r²SCAN+rVV10 predicts that P4/nmm HfSiS(001) on I-42d ZnSnSb2(110) has a shortest interfacial contact distance of 2.73 Å and an interfacial dipole shift of 0.177 eV.

a dielectric-dependent hybrid with spin–orbit coupling predicts that a β-Al0.5In0.5GaO3/β-Ga2O3 heterostructure, strained to β-Ga2O3 (010) (remark: this method failed a lab check: barrier for holes) has a valence band offset E_v(β-Al0.5In0.5GaO3) − E_v(β-Ga2O3) of 0.241 eV.

r²SCAN+rVV10 gives a film of BaGeO3(001) [P212121] on GeSb2Te4(0001) [R-3m] a work of separation of 0.284 J m⁻², a shortest interfacial contact distance of 3.10 Å and an interfacial dipole shift of -0.319 eV.

r²SCAN+rVV10 predicts that F-43m ZnS(100) on Pm-3m CsPbBr3(100) has a work of separation of 0.650 J m⁻², a shortest interfacial contact distance of 2.44 Å and an interfacial dipole shift of 0.453 eV.

DFT (r2SCAN) predicts that a (001)-oriented surface of LiCu4 (I4/m, tetragonal) has a surface energy per unit area of 1.4 J m⁻².

r²SCAN+rVV10 gives a film of CoGa(110) [Pm-3m] on La2O3(01-11) [P-3m1] (remark: this method failed a lab check: work of separation) a work of separation of 1.09 J m⁻².

r²SCAN+rVV10 gives a film of Nb4AlC3(0001) [P63/mmc] on Mg(0001) [P63/mmc] a work of separation of 3.17 J m⁻², a shortest interfacial contact distance of 3.06 Å and a ΔΦ (Nb4AlC3 relative to Mg) of 0.719 eV.

DFT (r2SCAN) gives Cd4TeS3 (I-42m, tetragonal) a K_0 of 54 GPa.